First-principles data

| compound | system | functional | remark | result |
|---|---|---|---|---|
| single N2 molecule in an interstitial position in amorphous InGaZnO4 | mean across sites adjacent to voids | DFT (r2SCAN) | a learned potential made the glass; not checked against measurements; a lower hop is often missed; one hop doesn't show how mobile it is | minimum energy barrier for one N2 hop to another site at charge 0 1.63 eV |
| one F atom replacing one O atom in amorphous Ga-Zn oxide (Ga:Zn atomic ratio 2:1) | mean across sites | HISS | a learned potential made the glass; not checked against measurements; a lower hop is often missed; one hop doesn't show how mobile it is | minimum hopping barrier E_b of F in charge state +1 1.69 eV |